DFT results

In₃NPAs in #156; PET-MAD-S 1.6 (machine-learned potential); lowest ω_opt(Γ) (< 0 if imaginary) 42.06 cm-1
SnAuCdLi in #216; PET-MAD-S 1.6 (machine-learned potential) (remark: without LO-TO splitting); highest optical phonon frequency at Γ 256 cm-1
Nb₂TiSi₆ in #21; AM05; mean density of states in a window of roughly ±0.2 eV centred on EF 0.252 states/eV per atom
Cr₅TaN₆ in #187, (0001) plane strained biaxially by +3%; PBE; unit-cell parameter a 2.828 Å; length of lattice vector c 15.67 Å; ρ_calc 8.031 g cm⁻³; mean nearest-neighbour (NN) spacing 2.080 Å; d_min(Ta–first shell) 2.192 Å; longest center-to-vertex distance in the Ta coordination polyhedron 2.192 Å
Y₃Si₆N₁₁ in #100, (001) plane strained biaxially by +3%; PBEsol; electron effective mass m* 1.16 m₀
Al2S3 in R-3c, +1.5% biaxial strain in the (0001) plane; PBE; unit-cell parameter a 6.165 Å; length of lattice vector c 16.31 Å; ρ_calc 2.786 g cm⁻³; mean nearest-neighbour (NN) spacing 2.414 Å; d_min(Al–first shell) 2.414 Å; longest center-to-vertex distance in the Al coordination polyhedron 2.480 Å; vs expt.: unstrained Al2S3 (γ, R-3c): density = 2.36 g/cm³
InPt₂YP in #129, at 10 gigapascals; PBE; mean density of states in a window of roughly ±0.2 eV centred on EF 0.542 states/eV per atom
ordered In₀.₅Ga₀.₅S in #160; PBEsol+D3; V/N 23 Å3/atom
MnLiRb₂F₆ in #225; PET-OMat-S (machine-learned potential); V/N 15 Å3/atom
Al₅Ga₅C₆As₂ in #156, (0001) plane strained biaxially by +1%; PBEsol; unit-cell parameter a 3.523 Å; length of lattice vector c 24.06 Å; ρ_calc 4.530 g cm⁻³; mean nearest-neighbour (NN) spacing 2.084 Å; d_min(Ga–first shell) 1.986 Å; longest center-to-vertex distance in the Ga coordination polyhedron 2.402 Å
ZrHf₂S₃Se₃ in #156, (0001) plane strained biaxially by +0.75%; rev-vdW-DF2; strain energy 1.125 meV atom⁻¹; ⟨σ∥⟩ (tension positive) 1.096 GPa
CuIr in P-3m1; PBEsol; mean density of states in a window of roughly ±0.2 eV centred on EF 0.794 states/eV per atom
SnCaGe₂ in #123; r2SCAN; mean density of states in a window of roughly ±0.2 eV centred on EF 0.409 states/eV per atom
Se in P3121, +4.5% biaxial strain in the (0001) plane; LDA; calculated band gap Eg 0.7 eV; vs expt.: unstrained Se (P3121): band gap = 1.74 eV
Al₄CuRu in #65, (100) plane strained biaxially by -1.5%, remaining dimensions unchanged; r2SCAN; mean nearest-neighbour (NN) spacing 2.559 Å; d_min(Al–first shell) 2.548 Å; longest center-to-vertex distance in the Al coordination polyhedron 3.112 Å
CdPb₅Te₆ in #12, uniaxial [100] strain of +2%, laterally clamped; HSE06@PBE; calculated Eg (direct) 1.346 eV